{"formula": "ZrHfSn2O6", "sg": "P4/mmm, tetragonal", "xc": "LAK", "theoretical lowest direct bandgap [eV]": 2.326}
{"formula": "Ga2S2Te", "sg": "I4_1md, tetragonal", "case": "under biaxial strain of +0.8% in the (001) plane", "xc": "PET-OMat-S+D3(BJ) (machine-learned potential)", "V/N [Å³/atom]": 25.3}
{"formula": "Zr3HfO8", "sg": "C222, orthorhombic", "xc": "DFT-PBEsol", "V/N [Å³/atom]": 14.2}
{"formula": "Ti3SrBa2O9", "sg": "Cm, monoclinic", "case": "under biaxial strain of +1% in the (001) plane", "xc": "PBE+U", "average electron effective mass [m₀]": 0.70}